Simulation summary

Calculations on orthorhombic PCl3 [Pnma, No. 62] with DD-r²SCANH yield a computed E_g of 6.64 eV.

With HSE06, we obtain for orthorhombic Ca2Pb [Pnma, No. 62] a computed E_g of 0.36 eV. When Ca2Pb (Pnma) is measured, the band gap is 0.45 eV (approximate).

With HSE06, we obtain for monoclinic BaSe11O23 [Pm, No. 6] a computed E_g of 4.47 eV.

Calculations on Cs2PbBr2Cl4 [I4/mmm] with HSE06 yield a computed E_g of 1.76 eV.

Calculations on monoclinic Cu4SiAs2P6 [C2/c, No. 15] with HSE06 yield a computed E_g of 1.69 eV.

With PBE, we obtain for Sr4PtBi2 [I-42d] a computed E_g of 0.53 eV.

Calculations on NaLiCo3S4 [P3m1] with r²SCAN+rVV10 yield a computed E_g of 0.67 eV.

With HSE06, we obtain for orthorhombic Os3As2P4 [Pnnm, No. 58] a computed E_g of 1.32 eV.